First-principles data

r2SCAN+rVV10 run on Mo2Co5NiAl4 [I4/mmm] finished: mean density of states in a window of roughly ±0.4 eV centred on E_F = 0.605 states/eV per atom
GGA-PBEsol run on Co2 Ge1 Mg2 [P4/mbm, tetragonal] finished: unit-cell parameter a = 5.882 Å, cell length c = 4.195 Å, D_calc = 5.471 g/cc, ⟨d_NN⟩ = 2.424 Å
evGW0@r2SCAN run on Al1 F8 Nb1 [Amm2, orthorhombic] finished: strong-absorption onset (α = 10 μm⁻¹) = 10.94 eV, 589 nm reflectivity = 2.760 %, RI at 589 nm = 1.399, k (589 nm) = 0.000, RI at 193 nm = 1.449, k (193 nm) = 0.000
r²SCAN run on Al1 Au1 Si2 V4 [P-6m2, hexagonal] finished: single-crystal elastic constant C33 = 219.5 GPa, single-crystal elastic constant C44 = 86.44 GPa, Poisson's ratio (Voigt–Reuss–Hill average) = 0.383
r2SCAN+SOC run on Al3 Co1 Cu2 Li1 Sc1 Ta1 [Pm, monoclinic], (001) biaxial strain, ε = -0.8% finished: mean density of states in a window of roughly ±0.2 eV centred on E_F = 0.649 states/eV per atom
HSE06 run on C5 Si2 Ta2 Ti1 [P3m1, trigonal], external pressure of 10 GPa finished: calculated band-gap energy = 0.00 eV
PET-OMat-S (machine-learned potential) run on Sn4 Te5 Zn1 [I4/mmm, tetragonal] finished: lowest Γ-point phonon frequency excluding acoustic modes (imaginary reported as negative) = -86.21 cm^-1
LDA (VWN) run on FePd [R-3m] finished: mean density of states in a window of roughly ±0.2 eV centred on E_F = 0.850 states/eV per atom, mean Fermi velocity ⟨v_F⟩ = 3.891 10⁵ m/s, spin polarization near E_F = -65.75 %, max. atomic spin moment m_s = 2.810 Bohr magnetons; vs lab value: FePd (CuAu (L1_0) type, ordered, P4/mmm): ordered moment 2.9 μB (for Fe, extrapolated to 0 K, neutron diffraction and magnetization)
HSE06 run on NdPd2Sn2 [I4/mmm] (remark: doubtful: the cell isn't fully relaxed) finished: mean density of states in a window of roughly ±0.2 eV centred on E_F = 1.023 states/eV per atom, spin polarization near E_F = 52.98 %, max. atomic spin moment m_s = 3.645 Bohr magnetons
HSE12s run on Bi5 O12 V2 [C2/m, monoclinic], ↑↓↑↓ spin stacking of (110) planes finished: calculated band-gap energy = 2.39 eV
rev-vdW-DF2 run on Te3As4 [R-3m], +3% uniaxial strain along [0001] (remark: doubtful: the k-mesh, or the interpolation on it, may be too coarse) finished: mean density of states in a window of roughly ±0.4 eV centred on E_F = 0.216 states/eV per atom
r²SCAN run on Ge1 Ru1 [P6_3/mmc, hexagonal], optimized from the NiAs prototype finished: volume = 15.4 Å3/atom